Calculated properties

Formula & Space group & Functional & Result \\
\hline
K2SrPuO4 & P2/m & r2SCAN shifted to the HSE06 gap & n (λ = 589 nm, E at 41° to c) 1.76; b-axis refractive index at 589 nm 1.87; principal refractive index at 589 nm (22° from a) 1.91 \\
CrH2F2 & C2/m & r2SCAN+U+rVV10 shifted to the HSE06 gap & c-axis refractive index at 589 nm 1.43; b-axis refractive index at 589 nm 1.46; refractive index n at 589 nm for polarisation normal to (100) 1.47 \\
Pr2Fe2O3Se2 & I4/mmm & r2SCAN shifted to the HSE06 gap & no(589 nm) 2.49; c-axis refractive index at 589 nm 2.29 \\
TlICl2 & P63/mmc & r2SCAN+rVV10 shifted to the HSE06 gap & no(589 nm) 1.75; c-axis refractive index at 589 nm 2.35 \\
BaTmPuO6 & P-31c & r2SCAN shifted to the HSE06 gap & no(589 nm) 2.17; c-axis refractive index at 589 nm 2.02 \\
LaBiMn2O6 & Pmc21 & r2SCAN+U shifted to the HSE06 gap & index of refraction along a at a wavelength of 589 nm 2.64; b-axis refractive index at 589 nm 2.90; c-axis refractive index at 589 nm 2.78 \\
CaScBO4 & P21/m & r2SCAN shifted to the HSE06 gap & b-axis refractive index at 589 nm 1.85; principal refractive index at 589 nm (52° from a) 1.88; n (λ = 589 nm, E at 34° to c) 1.91 \\
K3NpF8 & I4/mmm & r2SCAN shifted to the HSE06 gap & no(589 nm) 1.51; c-axis refractive index at 589 nm 1.50 \\
RaPb5S6 & C2/m & r2SCAN shifted to the HSE06 gap with spin–orbit coupling & principal refractive index at 589 nm (48° from a) 4.12; n (λ = 589 nm, E at 28° to c) 4.27; b-axis refractive index at 589 nm 4.33 \\
C18H4Cl4N4S4 & P-1 & r2SCAN+rVV10 shifted to the HSE06 gap & index of refraction at 26° to the b-axis for a wavelength of 589 nm 1.68; principal refractive index at 589 nm (27° from a) 2.15; n (λ = 589 nm, E at 19° to c) 5.37 \\
Cs4GeSiS6 & Cm & r2SCAN+rVV10 shifted to the HSE06 gap & b-axis refractive index at 589 nm 1.91; principal refractive index at 589 nm (19° from a) 2.01; n (λ = 589 nm, E at 54° to c) 2.03 \\
C6H2Cl3I & P21/c & r2SCAN+rVV10 shifted to the HSE06 gap & principal refractive index at 589 nm (25° from a) 1.64; b-axis refractive index at 589 nm 2.02; n (λ = 589 nm, E at 36° to c) 2.18 \\